Calculations on hexagonal BaFeSiH6 (P-6m2, #187) with r2SCAN yield a formation enthalpy of -0.07 eV per atom.
With r2SCAN, we obtain for orthorhombic copper cadmium selenide (Cu2CdSe6) (Pmn2_1, #31) (without spin polarization) a formation enthalpy of -0.21 eV per atom.
As measured, V2O4 (P21/c) has a formation enthalpy of -342 kcal/mol (298 K). Calculations on cubic vanadium oxide (VO2) (Im-3m, #229) with r2SCAN+U yield a formation enthalpy of -2.31 eV per atom.
Calculations on orthorhombic Lu(OH)2Cl (Pnma, #62) with r2SCAN+D4 yield a formation enthalpy of -2.31 eV per atom.
Calculations on orthorhombic MnSbF8 (Cmcm, #63) with r2SCAN+U+rVV10 yield a formation enthalpy of -2.52 eV per atom.
With r2SCAN, we obtain for triclinic lutetium copper gold chloride (LuCuAu2Cl6) (P-1, #2) a formation enthalpy of -1.23 eV per atom.
Calculations on NaCu2InI6 (Pm) with r2SCAN+rVV10 yield a formation enthalpy of -0.58 eV per atom.
With r2SCAN, we obtain for K2TiS3 (Amm2) a formation enthalpy of -1.56 eV per atom.
With r2SCAN+rVV10, we obtain for triclinic RbGe3AsS5 (P1, #1) a formation enthalpy of -0.55 eV per atom.
Calculations on tetragonal rhodium zinc telluride (Rh8Zn5Te5) (I4/m, #87) with r2SCAN yield a formation enthalpy of -0.19 eV per atom.
Calculations on monoclinic yttrium zirconium silicide (Y2Zr3Si4) (P2_1/c, #14) with r2SCAN yield a formation enthalpy of -0.94 eV per atom.
Calculations on orthorhombic barium yttrium scandium oxide (Ba2Y2Sc4O11) (Amm2, #38) with PBE yield a formation enthalpy of -3.29 eV per atom.
As measured, As2Te3 (monoclinic, C2/m) has a formation enthalpy of -37.7 kJ/mol (298.15 K). With rev-vdW-DF2, we obtain for rhombohedral As2Te3 (R3c, #161) a formation enthalpy of 0.09 eV per atom.
Calculations on monoclinic Sr2OsSbO6 (P2_1/c, #14) with r2SCAN yield a formation enthalpy of -2.02 eV per atom.
With rev-vdW-DF2, we obtain for orthorhombic PbBiO2I (Cmcm, #63) a formation enthalpy of -1.20 eV per atom.
With r2SCAN, we obtain for orthorhombic Na3GaGeO5 (Pna2_1, #33) a formation enthalpy of -1.99 eV per atom.
With r2SCAN, we obtain for rhombohedral intermetallic ScMnCoNi3 (R3m, #160) a formation enthalpy of -0.33 eV per atom.
With r2SCAN+rVV10, we obtain for trigonal Mn2Cd4Sb2Te3 (P3m1, #156) a formation enthalpy of -0.29 eV per atom.
Calculations on orthorhombic vanadium molybdenum fluoride (VMoF6) (Imma, #74) with r2SCAN+U yield a formation enthalpy of -2.97 eV per atom.
With PBE+U, we obtain for orthorhombic strontium iron oxide (SrFe2O4) (Ama2, #40) a formation enthalpy of -2.13 eV per atom.
Calculations on monoclinic FeClF2 (Cc, #9) with r2SCAN+U yield a formation enthalpy of -2.02 eV per atom.
With r2SCAN, we obtain for tetragonal intermetallic CaLaBi (I4/mmm, #139) a formation enthalpy of -0.91 eV per atom.
Calculations on ZrTiSi (P-62m) with r2SCAN yield a formation enthalpy of -0.84 eV per atom.
Calculations on Li2Mn3Cl2F8 (Cm) with r2SCAN yield a formation enthalpy of -2.64 eV per atom.
With PBE, we obtain for tetragonal strontium neodymium selenide (SrNd2Se4) (I-42d, #122) a formation enthalpy of -1.94 eV per atom.
With PBE, we obtain for rhombohedral lanthanum aluminum arsenide (La6Al2As7) (R-3, #148) a formation enthalpy of -1.29 eV per atom.
Calculations on orthorhombic Gd2Si2B (Cmcm, #63) with r2SCAN yield a formation enthalpy of -0.26 eV per atom.
In experiments on HgSe (F-43m), the formation enthalpy is -59.5 kJ/mol (298 K). Calculations on HgSe (I4) (no spin) with r2SCAN yield a formation enthalpy of -0.18 eV per atom.
With r2SCAN, we obtain for orthorhombic Nb4B3C2 (Cmcm, #63) a formation enthalpy of -0.76 eV per atom.
With r2SCAN+U, we obtain for cubic magnesium cadmium iron oxide (MgCdFe4O8) (F-43m, #216) a formation enthalpy of -1.81 eV per atom.
Calculations on tetragonal lithium zinc iodide (Li2ZnI4) (I-4, #82) with r2SCANh yield a formation enthalpy of -1.13 eV per atom.
Calculations on orthorhombic cesium copper chloride (CsCuCl2) (Immm, #71) (without spin polarization) with r2SCAN yield a formation enthalpy of -1.45 eV per atom.